DFT results

- SrTiO3 (R-3): vdW-DF-cx calculated E_g^dir 3.722 eV [experimental value: SrTiO3 (cubic perovskite): smallest direct gap 3.75 eV (Γ-Γ)]
- ordered Hg0.5Zn0.5SnSb2 (I-4): DFT (PBEsol) volume per atom 32.6 Å3/atom
- Al3BPAsSb2 (Amm2): PET-OMAD-S (machine-learned potential) (remark: doubtful: the cell is unstable against strain in DFT) compression modulus 66 GPa
- PtPb2 (Fm-3m): DFT-LDA compression modulus 91 GPa
- RuSi (Cmcm): WC electronic density of states near the Fermi level (within about 0.2 eV) 0.759 states/eV per atom, average Fermi velocity 4.239 10⁵ m/s
- TlCdFBr2 (P21/m), -1% biaxial strain in the (001) plane: rVV10 volume per atom 27.0 Å3/atom
- Hf2CuGa (Fm-3m): HSE06 hybrid DFT (remark: doubtful: it includes the strain energy of another functional's geometry) E_form -0.29 eV atom⁻¹
- Ba2CuO2F (R-3m), +2% (0001) biaxial strain, out-of-plane dimension fixed: r2SCAN meta-GGA (remark: without LO-TO splitting) highest phonon wavenumber at q = 0 (without LO–TO splitting) 629 cm-1
- SiSn (P-6m2), at 3 GPa: r²SCAN-L volume per atom 26.0 Å3/atom
- GaAl2N2Sb (P21): SCAN calculated energy gap 0.87 eV
- Ba2TiSnO6 (Fm-3m), under 1.5 GPa: CAM-B3LYP volume per atom 13.3 Å3/atom
- FrAgF5 (C2/m): HSE06 hybrid DFT calculated energy gap 0.00 eV